{"formula": "tetragonal AgCuSc2Se4", "sg": "No. 121", "case": "uniaxial [001] strain of -0.75%", "xc": "GGA-PBEsol", "remark": "without LO-TO splitting", "highest Γ-point phonon frequency [cm-1]": 272}
{"formula": "tetragonal CaCu3Ge", "sg": "No. 99", "xc": "r²SCAN", "bulk resistivity × MFP, c direction [10⁻¹⁶ Ω m²]": 7.577}